| Compound | Symmetry | Case | Functional | Remark | Result | observed |
|---|---|---|---|---|---|---|
| O2 Pb1 Sn1 | P4/nmm, tetragonal | - | rev-vdW-DF2 | - | E_form -1.3 eV/atom | - |
| Ag1 Hg2 N1 | P4/mmm, tetragonal | - | HSE06 | - | computed energy gap 0.0 eV | - |
| rutile MnF₂ | P4₂/mnm, tetragonal | - | WC | - | highest spin moment of any atom 4.272 μB | ordered moment 5 μB (rutile, for Mn) |
| Mn1 Na1 O2 | P1̄, triclinic | - | r2SCAN | - | computed energy gap 1.9 eV | - |
| Hf1 O9 Sr3 Ti2 | P4/mmm, tetragonal | - | r2SCAN | - | volume 13 A^3/atom | - |
| B5 C1 Y1 | P4mm, tetragonal | - | PBE | - | volumetric mass density 3.855 g/cm³; mean distance to the closest neighbouring atom 1.766 Å; lattice parameter a 4.148 Å; c 3.879 Å; mean Y-site bond distance (CN = 24) 2.993 Å | - |
| O10 Ta3 V1 | Pm, monoclinic | under 5 GPa pressure | r2SCAN | - | longest V bond length in the first coordination shell 1.738 Å; volumetric strain -2.384 % | - |
| HfSnSi2O8 | I-4m2 | -1.2% biaxial strain in the (001) plane | PBE | - | volume 11 A^3/atom | - |
| Hg2 S3 Se1 Zn2 | P3m1, trigonal | - | PBEsol0 | - | computed energy gap 1.5 eV | - |
| Mg2 Ni1 | I4/mcm, tetragonal | - | LAK | doubtful: it includes the strain energy of another functional's geometry | relative total energy (P6222 phase taken as zero) 2.03 meV per atom | - |
| Ga2 S2 Te1 | I4₁md, tetragonal | +3.6% (001) biaxial strain | PBEsol | without LO-TO splitting | highest-frequency Γ mode without LO–TO splitting 367 1/cm | - |
| Cr4 O5 | Cmcm, orthorhombic | - | MACE-MPA-0 (machine-learned potential) | without LO-TO splitting | highest-frequency Γ mode without LO–TO splitting 518 1/cm | - |
| Al1 Ga1 In4 Lu4 N10 | Pm, monoclinic | - | PBEsol | - | mean Lu-site bond distance (CN = 6) 2.309 Å | - |
| Ir3VO8 | Cmmm | - | PET-OMat-S (machine-learned potential) | - | volume 11 A^3/atom | - |
| Hf1 N3 Ti1 Zr1 | P6̄m2, hexagonal | - | PET-OMAD-S (machine-learned potential) | without LO-TO splitting | highest-frequency Γ mode without LO–TO splitting 666 1/cm | - |
| B4 Ga1 P5 | Cm, monoclinic | - | PET-OMat-S (machine-learned potential) | - | bulk modulus B_0 128 GPa | - |
| F5 In1 Ta1 | Immm, orthorhombic | - | LDA | - | computed energy gap 0.0 eV | - |
| In2 S1 Se1 | - | nanosheet | r2SCAN | - | lowest zone-center optical phonon frequency (negative if imaginary) 72.47 1/cm | - |
| Ag2 Au1 In1 | P3m1, trigonal | - | PET-OMat-S (machine-learned potential) | - | G_VRH 13.31 GPa; modulus of elasticity (Hill average) 37.45 GPa; C11 68.26 GPa; C12 55.98 GPa; C13 73.61 GPa; C33 126.8 GPa | - |
| GaSb-I | - | -2% (001) biaxial strain | LDA | - | volume 28 A^3/atom | - |
| YLuRu6C4 | P6/mmm | - | r2SCAN | - | lattice parameter a 5.448 Å; c 5.811 Å; volumetric mass density 10.21 g/cm³; mean distance to the closest neighbouring atom 2.265 Å; minimum first-shell coordination distance d_min of Ru 2.133 Å; longest Ru bond length in the first coordination shell 2.149 Å | - |
| Ag1 Cr1 O2 | P2/m, monoclinic | - | PBEsol | - | volumetric mass density 6.910 g/cm³; mean distance to the closest neighbouring atom 2.004 Å; lattice parameter a 4.974 Å; b-axis length 2.961 Å; c 6.447 Å; lattice angle β of the conventional cell 103.8 deg | Ag1 Cr1 O2 (R-3m): density 6850 kg/m³ |
| Ca3 Co1 Gd1 O6 | R3̄c, rhombohedral | - | PBE+U | - | E_form -2.9 eV/atom | - |
| Ge1 Si9 | I4̄, tetragonal | - | AM05 | - | computed lowest direct band-gap energy E_dir 1.199 eV | - |